First-principles data

According to optB88-vdW//rev-vdW-DF2, CH2C(CH)CH2 on Si-terminated tetragonal MoSi2(112) (remark: the same calculation in rev-vdW-DF2 missed its lab check) has a formation energy w.r.t. CH4(g) + H2(g) of 3.35 eV. According to rev-vdW-DF2, cyclo[C(CH2CH3)(SiCl)CHCHCHCH] adsorbed on Ni/Si-terminated NiSi(010) (axes b < a < c) (remark: this method missed its lab check) has a formation energy referenced to gas-phase CH4, SiH4, HCl and H2 of 3.84 eV.